ZnPd₃Mg₂ (P4/mmm) by optB88-vdW => DOS near E_F (about ±0.2 eV) 0.329 states/eV per atom
Mg₄SrLa (F4̄3m) by SCAN => DOS near E_F (about ±0.2 eV) 0.684 states/eV per atom
CuAgLa₂Si₂ (P6̄m2) by r2SCAN+D4 => DOS near E_F (about ±0.2 eV) 0.356 states/eV per atom
Ta3W (P2/m) by HSE06 => DOS near E_F (about ±0.2 eV) 0.824 states/eV per atom, mean magnitude of the group velocity on the Fermi surface 5.441 10⁵ m/s
EuLaPo₂ (P4/mmm), shear strain of +1.5% between the [001] and [100] directions by PBEsol+SOC => DOS near E_F (about ±0.2 eV) 0.721 states/eV per atom, largest atomic spin magnetic moment 6.582 μB, maximum absolute site-resolved orbital moment m_orb 0.147 μB
AlV (P2₁/m) by r²SCAN => DOS near E_F (about ±0.2 eV) 0.606 states/eV per atom, mean magnitude of the group velocity on the Fermi surface 2.975 10⁵ m/s, isotropically averaged Drude plasma energy 3.626 eV, ρ_0λ averaged over transport directions 14.22 10⁻¹⁶ Ω m²
HfZrNbTe6 (P3m1) by HSE06 => DOS near E_F (about ±0.2 eV) 0.355 states/eV per atom
In₃Te₄ (R3̄m), (0001) in-plane biaxial strain of +1% by LDA => DOS near E_F (about ±0.2 eV) 0.258 states/eV per atom, strain energy per atom 1.441 meV per atom, average in-plane stress (tensile positive) 0.714 GPa
Zn₃Au₃Mg₂ (Amm2) by r2SCAN+SOC => DOS near E_F (about ±0.2 eV) 0.222 states/eV per atom
Ag₂CuZr (I4̄m2) by PBEsol => DOS near E_F (about ±0.2 eV) 0.754 states/eV per atom, mean magnitude of the group velocity on the Fermi surface 4.053 10⁵ m/s, VRH shear modulus G 27.78 GPa, aggregate Young's modulus Y (VRH) 77.99 GPa, isotropically averaged Drude plasma energy 4.763 eV, ρ_0λ averaged over transport directions 10.11 10⁻¹⁶ Ω m²
Pd₅AgV₂ (I4/mmm) by r²SCAN (remark: not the ground state) => DOS near E_F (about ±0.2 eV) 0.533 states/eV per atom, DOS spin polarization near E_F 65.02 %, largest atomic spin magnetic moment 1.966 μB
CoRhBaP₂ (I4̄m2) by TASK => DOS near E_F (about ±0.2 eV) 0.797 states/eV per atom